DFT results

With r²SCAN, we obtain for a boron substitutional on silicon paired with a magnesium substitutional on silicon (B_Si–Mg_Si) in 4H-silicon carbide (4H structure, charge state -2, defect point group C1) a shortest B–C bond length at the defect of 1.664 Å and a net spin magnetic moment of 1 Bohr magnetons.